{"compound": "V_O–F complex near the a-SiO2/a-InGaZnO4 interface", "system": "6.4 Å deep in a-InGaZnO4, measured from interface 1", "method": "r²SCAN", "remark": "one site in one model; a nearby site is lower; a lower state of another sort isn't counted; a lower structure may be missing; not checked against measurements", "binding energy versus interstitial F 5.1 Å into amorphous InGaZnO4, positive if bound, p-type limit with EF at the a-InGaZnO4 VBM [eV]": 1.05, "binding energy (positive if bound) relative to interstitial F 5.1 Å into the amorphous InGaZnO4, Fermi level at mid-gap of amorphous InGaZnO4 [eV]": 2.08, "F dissociation energy to interstitial F 5.1 Å into a-InGaZnO4, EF at the CBM of a-InGaZnO4 [eV]": 2.08}